Simulation summary

With r2SCAN+rVV10//rev-vdW-DF2, we obtain for the elementary step Si2H6(ad) → SiH3SiH2(ad) + H(ad) on acac-modified Ru(0001) (ligand density 1.9 nm⁻²) (1.59 nm² cell, acac: acetylacetonate) (remark: not checked against measurements; an adsorbate has partly split; it may split as it lands; an adsorbed state may be short-lived) a surface reaction energy ΔE, each adsorbate in its own cell of -0.17 eV.
Calculations on the surface reaction CH4_ads → CH3_ads + H_ads on Mo(321) with 5.4 × 10¹⁴ cm⁻² of preadsorbed C (lateral cell area: 1.11 nm²) with RPBE//rev-vdW-DF2 (remark: not checked against measurements; the surface itself rearranges; the layer rearranges into a lower form than its reference; the layer has a lower arrangement that the search missed) yield a surface reaction energy ΔE, each adsorbate in its own cell of -1.10 eV.